{"formula": "amorphous In-Ga-Zn oxide (In:Ga:Zn = 4:1:1)", "case": "random atom, defect-free", "xc": "r2SCAN ΔSCF", "remark": "not checked against measurements; a learned potential made the glass", "average O 1s chemical shift from the mean oxygen binding energy in the defect-free film (56 sites) [eV]": 0.03, "lowest of 56 site-resolved oxygen 1s binding-energy shifts, with the oxygen mean in the defect-free film taken as zero [eV]": -0.84, "O 1s core-level binding energy shift relative to the O average in the defect-free film (maximum over 56 sites) [eV]": 0.92, "O 1s XPS BE shift variability between sites (1 SD, n = 56) [eV]": 0.36, "relative O 1s binding energy (O mean in the defect-free film set to zero), mean across the 9 sites with 2 In + 1 Ga coordination [eV]": 0.05}
{"formula": "amorphous 1:4:1 indium-gallium-zinc oxide", "case": "O atom (of a hydroxyl; neighbours Zn at 2.01 Å (which has 4 O), In at 2.27 Å (5 O), In at 2.62 Å (7 O); H at 0.970 Å; 0.97 Å from the defect) at interstitial H (charge +1; as a hydroxyl; nearest metals Zn at 2.4 Å, In at 2.7 Å, In at 2.8 Å, Zn at 2.9 Å and Ga at 3.2 Å)", "xc": "LAK ΔSCF on r2SCAN geometries", "remark": "a learned potential made the glass; without the cell's charged background, about 0.2 eV higher per unit of positive charge", "EB(O 1s) − ⟨EB(O 1s, defect-free film)⟩ [eV]": 1.98}
{"formula": "W(001)/Hf0.5Zr0.5O2 (orthorhombic)/W(001) + 6.0 O/nm²", "case": "O atom (bonded to 1 Si at 1.70 Å, 2 Hf at 2.19 to 2.28 Å and 1 Zr at 2.33 Å; bonded to the added Si; 4.4 Å into the orthorhombic Hf0.5Zr0.5O2 from the electrode's outer plane that the polarization points towards) at Si on Zr's site (3.5 Å into the orthorhombic Hf0.5Zr0.5O2 from the electrode's outer plane that the polarization points towards) in a stack", "xc": "r2SCAN ΔSCF", "remark": "atoms' shifts narrowly missed their lab check; one small model of the interface; the stack has a lower, rebuilt form; atoms move off their sites", "defect-induced shift in the O 1s binding energy of the same atom [eV]": 1.76}
{"formula": "β-gallium oxide", "sg": "C2/m", "case": "(Li_{Ga} + Al_{Ga}) complex, charge -2, on the Ga site with 6 O at 1.94 to 2.07 Å, atom: O with 1 Ga at 1.79 Å, 1 Al at 1.80 Å and 1 Li at 2.03 Å, 1.8 Å from the defect", "xc": "HSE06 ΔSCF on r2SCAN geometries", "remark": "such values missed their lab check", "ΔEB(O 1s) relative to the same site in the perfect lattice [eV]": -1.77, "O 1s BE shift referenced to the mean over O sites in the pristine host [eV]": -2.00}